First-principles data

We ran DFT-PBEsol on ZrSi2O6 (C222) (remark: doubtful) and found that its directionally averaged hole effective mass (harmonic mean) is 1.959 m_0. When B2NP (R3m) is calculated with DFT-PBE, the directionally averaged hole effective mass (harmonic mean) is 0.298 m_0, the arithmetic mean of the Voigt and Reuss shear moduli is 182.8 GPa, the Young's modulus E in the Hill approximation is 426.4 GPa, the elastic modulus C11 is 424.7 GPa and the elastic modulus C12 is 99.36 GPa. We ran DFT-PBE on an atomically thin sheet of BiPSeTe2 and found that its directionally averaged hole effective mass (harmonic mean) is 0.316 m_0 and its mean 2D Young's modulus is 69.73 N/m. When SnGe4Se3Te2 (R3m) is calculated with DFT-PBEsol (remark: doubtful: the gap is so narrow that the bands may be inverted), the directionally averaged hole effective mass (harmonic mean) is 0.171 m_0. We ran PW91 on Li2MnV3O8 (R3m) (under an applied pressure of 2 GPa) and found that its directionally averaged hole effective mass (harmonic mean) is 2.304 m_0 and its max. atomic spin moment m_s is 4.236 μ_B. When ordered Mg0.5Zn0.5O (Ima2) (+0.75% uniaxial strain parallel to [010]) is calculated with DFT-PBEsol, the directionally averaged hole effective mass (harmonic mean) is 0.779 m_0, the strain energy E_s is 0.212 meV atom⁻¹ and the axial stress under uniaxial loading (tensile positive) is 0.847 GPa. When Ga5InAs6 (P3m1) is calculated with rSCAN, the directionally averaged hole effective mass (harmonic mean) is 0.125 m_0. We ran DFT-PBE on an atomically thin sheet of CdF2 (remark: doubtful) and found that its directionally averaged hole effective mass (harmonic mean) is 1.931 m_0. We ran DFT (LDA) on ordered Ga0.2Al0.8Sb (R3m) ((0001)-plane biaxial strain: +0.75%) and found that its directionally averaged hole effective mass (harmonic mean) is 0.149 m_0, its strain energy E_s is 1.236 meV atom⁻¹ and its average of the two in-plane principal stresses (tension taken as positive) is 0.920 GPa. We ran DFT-PBEsol on BaSnPCl (R3m) and found that its directionally averaged hole effective mass (harmonic mean) is 0.853 m_0. We ran PBEsol+D3 on Cd2SnGeO6 (R3) (remark: doubtful) and found that its directionally averaged hole effective mass (harmonic mean) is 2.424 m_0. When Mg2CdCaS4 (Cm) is calculated with DFT-r2SCAN, the directionally averaged hole effective mass (harmonic mean) is 1.629 m_0.